Computed values

MoRu2Cu (P4/mmm) by DFT-r2SCAN → largest local moment 0.46 μB, magnetization 0.18 T, magnitude of the spin polarization at the Fermi level 13 %, lowest energy among non-FM spin configurations, referenced to FM 17.8 meV per magnetic atom
BaNi2TiO6 (P1) by r2SCAN+U → largest local moment 1.68 μB, magnetization 0.14 T, lowest energy among non-FM spin configurations, referenced to FM -9 meV per magnetic atom
Na4Cu2NiF10 (P-1) by DFT-r2SCAN → largest local moment 1.67 μB, magnetization 0.00 T, lowest energy among non-FM spin configurations, referenced to FM -29 meV per magnetic atom
MnO3 (Ama2) by DFT-r2SCAN → largest local moment 0.65 μB, magnetization 0.00 T, lowest energy among non-FM spin configurations, referenced to FM -33 meV per magnetic atom
FeSc2Te4 (P2/m) by r2SCAN+rVV10 → largest local moment 3.37 μB, magnetization 0.00 T, magnitude of the spin polarization at the Fermi level 0.00 %, lowest energy among non-FM spin configurations, referenced to FM -34.3 meV per magnetic atom
LaV2Ag (Pmma) by DFT-r2SCAN → largest local moment 1.84 μB, magnetization 0.03 T, magnitude of the spin polarization at the Fermi level 2 %
YMn2Co (Cmcm) by DFT-r2SCAN → largest local moment 3.62 μB, magnetization 0.00 T, magnitude of the spin polarization at the Fermi level 0.00 %, lowest energy among non-FM spin configurations, referenced to FM -81 meV per magnetic atom
LaTh3Co2C4H2 (C2) by DFT-r2SCAN (remark: the magnetic order is undecided) → largest local moment 1.70 μB, magnetization 0.06 T, magnitude of the spin polarization at the Fermi level 17 %, lowest energy among non-FM spin configurations, referenced to FM -80 meV per magnetic atom
BaVC (P4mm) by DFT-r2SCAN (remark: the magnetic order is undecided) → largest local moment 0.09 μB, magnetization 0.02 T, magnitude of the spin polarization at the Fermi level 18 %
Ta4Ni7Ir7Se2 (Immm) by r2SCAN+rVV10 (remark: the magnetic order is undecided) → largest local moment 0.48 μB, magnetization 0.05 T, magnitude of the spin polarization at the Fermi level 3 %, lowest energy among non-FM spin configurations, referenced to FM 0.0 meV per magnetic atom
Sc2Al (P63/mmc) by DFT-r2SCAN → largest local moment 0.31 μB, magnetization 0.14 T, magnitude of the spin polarization at the Fermi level 53 %, lowest energy among non-FM spin configurations, referenced to FM 7.7 meV per magnetic atom
BaPbCr2O5 (P-1) by r2SCAN+U → largest local moment 2.43 μB, magnetization 0.00 T, lowest energy among non-FM spin configurations, referenced to FM -23 meV per magnetic atom